{"compound": "HfTiN", "space_group": "I4₁md, tetragonal", "method": "r²SCAN", "mean linear thermal expansion at 300 K in the full quasi-harmonic approximation by r2SCAN [10⁻⁶/K]": 5.3, "share of the positive part of the expansion at 300 K that modes with a negative Grüneisen parameter cancel, by r2SCAN [%]": 4}
{"compound": "sodalite-type Ca₄Al₆O₁₃", "method": "r²SCAN", "mean linear thermal expansion at 300 K in the full quasi-harmonic approximation by r2SCAN [10⁻⁶/K]": 1.5, "share of the positive part of the expansion at 300 K that modes with a negative Grüneisen parameter cancel, by r2SCAN [%]": 63}
{"compound": "Ta2Si", "space_group": "I4/mcm", "method": "r²SCAN", "mean linear thermal expansion at 300 K in the full quasi-harmonic approximation by r2SCAN [10⁻⁶/K]": 5.7, "share of the positive part of the expansion at 300 K that modes with a negative Grüneisen parameter cancel, by r2SCAN [%]": 0.00}
{"compound": "AlSb", "space_group": "F-43m, cubic", "experimental value": "linear thermal expansion coefficient = 4 10⁻⁶/K (cubic)", "method": "r2SCAN+rVV10", "mean linear thermal expansion at 300 K in the full quasi-harmonic approximation by r2SCAN [10⁻⁶/K]": 4.4, "share of the positive part of the expansion at 300 K that modes with a negative Grüneisen parameter cancel, by r2SCAN [%]": 29, "highest thermal expansion in any direction at 300 K by r2SCAN [10⁻⁶/K]": 4.3, "lowest thermal expansion in any direction at 300 K by r2SCAN [10⁻⁶/K]": 4.3, "thermal expansion along the least expanding axis at 300 K by r2SCAN with dispersion forces [10⁻⁶/K]": 4.3}
{"compound": "Hf3Zr5N8", "space_group": "P-3m1", "method": "r²SCAN", "mean linear thermal expansion at 300 K in the full quasi-harmonic approximation by r2SCAN [10⁻⁶/K]": 6.2, "share of the positive part of the expansion at 300 K that modes with a negative Grüneisen parameter cancel, by r2SCAN [%]": 0.00, "thermal pressure coefficient from 300 to 1000 K by r2SCAN [MPa/K]": 5.47}
{"compound": "Sc3Al5O12", "space_group": "Ia-3d", "method": "r²SCAN", "mean linear thermal expansion at 300 K in the full quasi-harmonic approximation by r2SCAN [10⁻⁶/K]": 8.7, "share of the positive part of the expansion at 300 K that modes with a negative Grüneisen parameter cancel, by r2SCAN [%]": 0.00}